When a sheet of SnSc2Te4 is calculated with HSE06, the ionisation energy is 5.34 eV.